First-principles data

| Crystal | Case | Theory | Remark | ¹⁷O QCC (C_Q) [MHz] |
|---|---|---|---|---|
| am-InGaZnO₄ | O atom (bonded to 1 In, 1 Ga and 1 Zn at 1.84 to 2.08 Å), quenched sample no. 7, free of defects | LAK on r2SCAN geometries | such values missed their lab check; a learned potential made the glass | 3.57 |